Computed values

## Mg7SiN6 in Ibam, at 600 K
DFT-r2SCAN results
κph ∥ a: 4.6 W/m-K
b-axis lattice thermal conductivity: 4.5 W/m-K
c-axis phonon thermal conductivity kph: 3.9 W/m-K